{"formula": "FeAs3O9", "sg": "Cc", "xc": "r2SCAN+U", "Fe 3d PDOS per atom integrated over occupied states": 5.6, "centre of gravity of the occupied Fe 3d states with respect to the top of the valence band [eV]": -5.51, "As 4s PDOS per atom integrated over occupied states": 0.5, "centre of gravity of the occupied As 4s states with respect to the top of the valence band [eV]": -9.13, "As 4p PDOS per atom integrated over occupied states": 1.2, "centre of gravity of the occupied As 4p states with respect to the top of the valence band [eV]": -5.07}
{"formula": "CsUPo2", "sg": "P63/mmc", "xc": "r2SCAN+rVV10", "Po 6p PDOS per atom integrated over occupied states": 4.7, "centre of gravity of the occupied Po 6p states with respect to the top of the valence band [eV]": -2.49}